DFT results

| formula | system | functional | remark | formation energy at the electrode's Fermi level (against graphite) [eV] |
|---|---|---|---|---|
| interstitial C in a-HfO2/a-SiO2 with 1.7 per nm² of excess O, between TiN(001) electrodes | in the electrode's outer plane at interface 1 (with the amorphous HfO2), 8.6×10¹³ per cm² | LAK | one site in one model; includes a wider rearrangement of the stack; not checked against measurements | 1.47 |